DFT results

A Ga atom (bonded to 4 O at 1.83 to 1.86 Å) in underdense amorphous InGaZnO4 of density 5.24 g/cm³ (sample 3, generated by quenching, no defect introduced) was studied in HSE06 on r²SCAN geometries (remark: such values missed their lab check; a learned potential made the glass), where its C_Q (e²qQ/h) of ⁷¹Ga equals 10.5 MHz.